Computed values

compound; case; theory; remark; result
layered Ruddlesden-Popper perovskite Sr4Ti3O10; (001) film at -2% biaxial strain, space group Cmce, the ideal Ruddlesden-Popper cell's axes a ≤ b; PBEsol on r²SCAN+rVV10 geometries; not checked against measurements; "avg. Sr Born effective charge (BEC, aa component) 2.46 e; average Sr Born charge Z* parallel to b 2.46 e; average Born effective charge of Sr along the c axis 2.67 e; avg. Ti Born effective charge (BEC, aa component) 7.31 e; average Ti Born charge Z* parallel to b 7.31 e; average Born effective charge of Ti along the c axis 5.92 e"
SrTiO3–BaZrO3 perovskite superlattice with (110) orientation; 3 and 1 cation planes in turn, stress-free, space group Pmc21, pseudocubic axes a ≤ b; PBEsol on r²SCAN+rVV10 geometries; not checked against measurements; "avg. Sr Born effective charge (BEC, aa component) 2.54 e; average Sr Born charge Z* parallel to b 2.54 e; average Born effective charge of Sr along the c axis 2.60 e; avg. Ba Born effective charge (BEC, aa component) 2.76 e; average Ba Born charge Z* parallel to b 2.76 e; average Born effective charge of Ba along the c axis 2.77 e"
SrTiO3-based perovskite alloy with 1 La on the Sr sublattice and 1 Ga on the Ti sublattice per 8 formula units; P1, one SQS, σij = 0, pseudocubic frame with a ≤ b ≤ c; PBEsol on r²SCAN+rVV10 geometries; "not checked against measurements; its symmetry isn't settled"; "avg. Sr Born effective charge (BEC, aa component) 2.55 e; average Sr Born charge Z* parallel to b 2.57 e; average Born effective charge of Sr along the c axis 2.58 e; avg. La Born effective charge (BEC, aa component) 4.06 e; average La Born charge Z* parallel to b 4.22 e; average Born effective charge of La along the c axis 4.27 e"
SrTiO3–SrHfO3 perovskite superlattice with (111) orientation; 2 and 2 cation planes in turn, stress-free, space group Pc, pseudocubic axes a ≤ b ≤ c; PBEsol on r²SCAN+rVV10 geometries; not checked against measurements; "avg. Sr Born effective charge (BEC, aa component) 2.49 e; average Sr Born charge Z* parallel to b 2.54 e; average Born effective charge of Sr along the c axis 2.54 e; avg. Ti Born effective charge (BEC, aa component) 6.59 e; average Ti Born charge Z* parallel to b 6.58 e; average Born effective charge of Ti along the c axis 6.58 e"
Hf-alloyed RP Sr2TiO4 (2 Ti → Hf per 4 f.u.); lowest arrangement found, stress-free, space group P21/c, the ideal Ruddlesden-Popper cell's axes a ≤ b; PBEsol on r²SCAN+rVV10 geometries; not checked against measurements; "avg. Sr Born effective charge (BEC, aa component) 2.36 e; average Sr Born charge Z* parallel to b 2.36 e; average Born effective charge of Sr along the c axis 2.72 e; avg. Hf Born effective charge (BEC, aa component) 6.29 e; average Hf Born charge Z* parallel to b 6.29 e; average Born effective charge of Hf along the c axis 4.88 e"
perovskite SrTiO3 with 1 W for Ti and 1 Sr vacancy in 4 formula units; lowest arrangement found, stress-free, space group P1, pseudocubic axes a ≤ b ≤ c; PBEsol on r²SCAN+rVV10 geometries; not checked against measurements; "avg. Sr Born effective charge (BEC, aa component) 2.47 e; average Sr Born charge Z* parallel to b 2.52 e; average Born effective charge of Sr along the c axis 2.64 e; avg. Ti Born effective charge (BEC, aa component) 7.26 e; average Ti Born charge Z* parallel to b 7.16 e; average Born effective charge of Ti along the c axis 6.68 e"
perovskite SrTiO3 with 4 Ca for Sr in 8 formula units; one quasi-random cell, stress-free, space group Pmm2, pseudocubic axes a ≤ b ≤ c; PBEsol on r²SCAN+rVV10 geometries; not checked against measurements; "avg. Sr Born effective charge (BEC, aa component) 2.47 e; average Sr Born charge Z* parallel to b 2.54 e; average Born effective charge of Sr along the c axis 2.67 e; avg. Ca Born effective charge (BEC, aa component) 2.58 e; average Ca Born charge Z* parallel to b 2.52 e; average Born effective charge of Ca along the c axis 2.49 e"
(Al, Ta) co-doped SrTiO3 perovskite (1 Al and 1 Ta on Ti sites per 8 f.u.); lowest-energy configuration found, zero stress, space group Pm, pseudocubic axes with a ≤ b ≤ c; PBEsol on r²SCAN+rVV10 geometries; not checked against measurements; "avg. Sr Born effective charge (BEC, aa component) 2.54 e; average Sr Born charge Z* parallel to b 2.54 e; average Born effective charge of Sr along the c axis 2.59 e; avg. Ti Born effective charge (BEC, aa component) 6.69 e; average Ti Born charge Z* parallel to b 6.69 e; average Born effective charge of Ti along the c axis 7.23 e"
perovskite SrZrO3; (001) film at -1% biaxial strain, space group P21/m, pseudocubic axes a ≤ b; PBEsol on r²SCAN+rVV10 geometries; not checked against measurements; "avg. Sr Born effective charge (BEC, aa component) 2.50 e; average Sr Born charge Z* parallel to b 2.44 e; average Born effective charge of Sr along the c axis 2.54 e; avg. Zr Born effective charge (BEC, aa component) 5.97 e; average Zr Born charge Z* parallel to b 5.97 e; average Born effective charge of Zr along the c axis 5.87 e"
SrTiO3-based perovskite alloy with 1 La on the Sr sublattice and 1 N on the O sublattice per 8 formula units; minimum-energy configuration among those sampled, fully optimized, P1 symmetry, a ≤ b ≤ c in pseudocubic notation; PBEsol on r²SCAN+rVV10 geometries; not checked against measurements; "avg. Sr Born effective charge (BEC, aa component) 2.54 e; average Sr Born charge Z* parallel to b 2.55 e; average Born effective charge of Sr along the c axis 2.59 e; avg. La Born effective charge (BEC, aa component) 4.16 e; average La Born charge Z* parallel to b 4.19 e; average Born effective charge of La along the c axis 3.86 e"
Ba-doped SrTiO3 perovskite (4 Ba replacing Sr per 8 f.u.); one quasi-random cell, (001) film at +1% biaxial strain, space group Ama2, pseudocubic axes a ≤ b; PBEsol on r²SCAN+rVV10 geometries; "not checked against measurements; for one orientation of the dopants"; "avg. Sr Born effective charge (BEC, aa component) 2.60 e; average Sr Born charge Z* parallel to b 2.60 e; average Born effective charge of Sr along the c axis 2.56 e; avg. Ba Born effective charge (BEC, aa component) 2.79 e; average Ba Born charge Z* parallel to b 2.79 e; average Born effective charge of Ba along the c axis 2.73 e"
perovskite SrTiO3 with 2 Gd substituting for Sr and 1 Sr vacancy per 8 formula units; lowest arrangement found, stress-free, space group Pmm2, pseudocubic axes a ≤ b ≤ c; PBEsol on r²SCAN+rVV10 geometries; not checked against measurements; "avg. Sr Born effective charge (BEC, aa component) 2.51 e; average Sr Born charge Z* parallel to b 2.53 e; average Born effective charge of Sr along the c axis 2.69 e; avg. Gd Born effective charge (BEC, aa component) 4.10 e; average Gd Born charge Z* parallel to b 4.08 e; average Born effective charge of Gd along the c axis 3.54 e"
perovskite SrHfO3 with 1 Sc for Hf and 1 interstitial H in 8 formula units; lowest arrangement found, stress-free, space group P1, pseudocubic axes a ≤ b ≤ c; PBEsol on r²SCAN+rVV10 geometries; not checked against measurements; "avg. Sr Born effective charge (BEC, aa component) 2.52 e; average Sr Born charge Z* parallel to b 2.51 e; average Born effective charge of Sr along the c axis 2.48 e; avg. Hf Born effective charge (BEC, aa component) 5.67 e; average Hf Born charge Z* parallel to b 5.69 e; average Born effective charge of Hf along the c axis 5.59 e"
Ruddlesden-Popper Sr2TiO4 supercell (4 f.u.) containing 1 La on the Sr sublattice and 1 Sc on the Ti sublattice; lowest arrangement found, stress-free, space group P1, the ideal Ruddlesden-Popper cell's axes a ≤ b; PBEsol on r²SCAN+rVV10 geometries; not checked against measurements; "avg. Sr Born effective charge (BEC, aa component) 2.37 e; average Sr Born charge Z* parallel to b 2.37 e; average Born effective charge of Sr along the c axis 2.70 e; avg. La Born effective charge (BEC, aa component) 3.86 e; average La Born charge Z* parallel to b 3.99 e; average Born effective charge of La along the c axis 4.49 e"
Zr-doped SrTiO3 perovskite (1 Zr replacing Ti per 4 f.u.); pseudomorphic (001) layer, equibiaxial strain -3%, crystal symmetry P4, pseudocubic axis convention a ≤ b; PBEsol on r²SCAN+rVV10 geometries; "not checked against measurements; for one orientation of the dopants"; "avg. Sr Born effective charge (BEC, aa component) 2.47 e; average Sr Born charge Z* parallel to b 2.47 e; average Born effective charge of Sr along the c axis 2.67 e; avg. Zr Born effective charge (BEC, aa component) 6.51 e; average Zr Born charge Z* parallel to b 6.51 e; average Born effective charge of Zr along the c axis 6.17 e"
a (110) superlattice of perovskite SrTiO3 and BaZrO3; 1 and 1 cation planes in turn, stress-free, space group Fmm2, pseudocubic axes a ≤ b; PBEsol on r²SCAN+rVV10 geometries; not checked against measurements; "avg. Sr Born effective charge (BEC, aa component) 2.60 e; average Sr Born charge Z* parallel to b 2.60 e; average Born effective charge of Sr along the c axis 2.61 e; avg. Ba Born effective charge (BEC, aa component) 2.71 e; average Ba Born charge Z* parallel to b 2.71 e; average Born effective charge of Ba along the c axis 2.79 e"
a (111) superlattice of perovskite SrTiO3 and CaZrO3; 3 and 1 cation planes in turn, stress-free, space group R3, pseudocubic axes a ≤ b ≤ c; PBEsol on r²SCAN+rVV10 geometries; not checked against measurements; "avg. Sr Born effective charge (BEC, aa component) 2.51 e; average Sr Born charge Z* parallel to b 2.51 e; average Born effective charge of Sr along the c axis 2.52 e; avg. Ca Born effective charge (BEC, aa component) 2.48 e; average Ca Born charge Z* parallel to b 2.48 e; average Born effective charge of Ca along the c axis 2.49 e"
perovskite polymorph of SrTiO3; (111) film clamped to the lattice of BaSnO3, space group Cc, pseudocubic axes a ≤ b ≤ c; PBEsol on r²SCAN+rVV10 geometries; not checked against measurements; "avg. Sr Born effective charge (BEC, aa component) 2.55 e; average Sr Born charge Z* parallel to b 2.57 e; average Born effective charge of Sr along the c axis 2.57 e; avg. Ti Born effective charge (BEC, aa component) 5.60 e; average Ti Born charge Z* parallel to b 5.72 e; average Born effective charge of Ti along the c axis 5.73 e"
Hf-doped SrTiO3 perovskite (6 Hf replacing Ti per 8 f.u.); P21, one SQS, σij = 0, pseudocubic frame with a ≤ b ≤ c; PBEsol on r²SCAN+rVV10 geometries; not checked against measurements; "avg. Sr Born effective charge (BEC, aa component) 2.54 e; average Sr Born charge Z* parallel to b 2.55 e; average Born effective charge of Sr along the c axis 2.48 e; avg. Hf Born effective charge (BEC, aa component) 5.94 e; average Hf Born charge Z* parallel to b 5.95 e; average Born effective charge of Hf along the c axis 5.74 e"
perovskite polymorph of SrHfO3; (001) film, +3% biaxial epitaxial strain, Pnma, apc ≤ bpc; PBEsol on r²SCAN+rVV10 geometries; not checked against measurements; "avg. Sr Born effective charge (BEC, aa component) 2.55 e; average Sr Born charge Z* parallel to b 2.55 e; average Born effective charge of Sr along the c axis 2.43 e; avg. Hf Born effective charge (BEC, aa component) 5.63 e; average Hf Born charge Z* parallel to b 5.63 e; average Born effective charge of Hf along the c axis 5.86 e"
Sn-alloyed RP Sr2TiO4 (1 Ti → Sn per 4 f.u.); cell and ions fully relaxed at 0 GPa, P4/m, Ruddlesden-Popper prototype axes ordered a ≤ b; PBEsol on r²SCAN+rVV10 geometries; not checked against measurements; "avg. Sr Born effective charge (BEC, aa component) 2.38 e; average Sr Born charge Z* parallel to b 2.38 e; average Born effective charge of Sr along the c axis 2.71 e; avg. Sn Born effective charge (BEC, aa component) 4.94 e; average Sn Born charge Z* parallel to b 4.94 e; average Born effective charge of Sn along the c axis 3.90 e"
SrHfO3-based perovskite alloy with 1 Al on the Hf sublattice and 1 F on the O sublattice per 8 formula units; minimum-energy configuration among those sampled, fully optimized, P1 symmetry, a ≤ b ≤ c in pseudocubic notation; PBEsol on r²SCAN+rVV10 geometries; not checked against measurements; "avg. Sr Born effective charge (BEC, aa component) 2.52 e; average Sr Born charge Z* parallel to b 2.53 e; average Born effective charge of Sr along the c axis 2.54 e; avg. Hf Born effective charge (BEC, aa component) 5.59 e; average Hf Born charge Z* parallel to b 5.58 e; average Born effective charge of Hf along the c axis 5.49 e"
Sn-alloyed RP Sr3Ti2O7 (2 Ti → Sn per 2 f.u.); lowest arrangement found, stress-free, space group P21/m, the ideal Ruddlesden-Popper cell's axes a ≤ b; PBEsol on r²SCAN+rVV10 geometries; not checked against measurements; "avg. Sr Born effective charge (BEC, aa component) 2.45 e; average Sr Born charge Z* parallel to b 2.45 e; average Born effective charge of Sr along the c axis 2.64 e; avg. Sn Born effective charge (BEC, aa component) 5.00 e; average Sn Born charge Z* parallel to b 5.00 e; average Born effective charge of Sn along the c axis 4.17 e"
perovskite polymorph of SrCeO3; orthorhombic Pnma, fully relaxed, pseudocubic setting with a ≤ b ≤ c; PBEsol on r²SCAN+rVV10 geometries; not checked against measurements; "avg. Sr Born effective charge (BEC, aa component) 2.36 e; average Sr Born charge Z* parallel to b 2.50 e; average Born effective charge of Sr along the c axis 2.50 e; avg. Ce Born effective charge (BEC, aa component) 5.42 e; average Ce Born charge Z* parallel to b 5.52 e; average Born effective charge of Ce along the c axis 5.52 e"